Simulation summary

Compound  Space group  Case  Method  Surface energy per unit area [J/m²]
TiMnFeAl  F-43m  (110) surface  DFT-r2SCAN  1.97
Y2Fe3Ru  R-3m, rhombohedral  (01-12) surface plane  DFT-r2SCAN  1.67
C5H5N3S3  C2/c, monoclinic  (001) surface plane  r²SCAN+rVV10  0.19
Co2RuBe3  C2/m, monoclinic  (111) surface plane  DFT-r2SCAN  2.39
MgHfIrAl  F-43m  (110) surface  DFT-r2SCAN  1.75
FeCo2B  Pnma  (111) surface  DFT-r2SCAN  2.69
Bi2Ir2O7  Fd-3m  (331) surface  DFT-r2SCAN  1.17
Bi2UO6  P-3m1  (01-11) surface  DFT-r2SCAN  0.50
Ti2W10Re3Mn  R-3m, rhombohedral  (01-12) surface plane  DFT-r2SCAN  3.27
Mg3Co2Ru  Fd-3m, cubic  (311) surface plane  DFT-r2SCAN  1.48
Ta2IrSi  P4_2/n, tetragonal  (210) surface plane  DFT-r2SCAN  2.52
P2O5 (phosphorus pentoxide)  Fdd2, orthorhombic  (110) surface plane  r²SCAN+rVV10  1.09